DFT results

crystal  space group  system  theory  distance from P to its farthest first-shell neighbor [Å]  relative volume change [%]
C29H23OP  Cc, #9  under an applied pressure of 0.5 GPa  rVV10  1.513  -3.593